Simulation summary

La5Y2Sc [Pbam]; r2SCAN; magnetic moment 0.00 μB/atom
MnFe14Al [Cmmm]; r2SCAN; magnetic moment 2.46 μB/atom
YO2 [P-1, #2]; r2SCAN; magnetic moment 0.11 μB/atom
Pt6NbTi [P4/mmm, #123]; r2SCAN; magnetic moment 0.00 μB/atom